Calculated properties

Task: estimate the DFT-r2SCAN result for Fe6In2SnPb3 in Imm2 (at 9 GPa) (remark: not the ground state).
Answer: cell parameter a 5.243 Å, b lattice parameter 8.918 Å, length of lattice vector c 9.088 Å, mass density 10.20 g/cm3, mean nearest-neighbor separation 2.622 Å and shortest center-to-vertex distance in the In coordination polyhedron 2.622 Å

In experiments on unstrained PbSnO3 (phase not stated), the density is 8.1 g/cm³.
Task: estimate the DFT-r2SCAN result for PbSnO3 in R-3 (+3% uniaxial strain along [1-100]).
Answer: cell parameter a 5.559 Å, length of lattice vector c 19.55 Å, mass density 7.265 g/cm3, mean nearest-neighbor separation 2.110 Å, shortest center-to-vertex distance in the Pb coordination polyhedron 2.271 Å and distance from lead to the furthest atom in its first coordination sphere 2.291 Å